Simulation summary

With r2SCAN+rVV10, we obtain for a shorted capacitor of wurtzite AlN (0001) between Pt(111) electrodes (8 cation planes thick, fcc Pt strained to fit the film, abrupt single-domain model, with 1/3 N removed and 1/3 O added for each outermost cation at its top interface, polarized away from the top interface, planes counted from the interface that the polarization points away from) (remark: not checked against measurements; an electrode reconstructed) an out-of-plane polar cation-anion offset in cation plane 8 of 0.63 Å.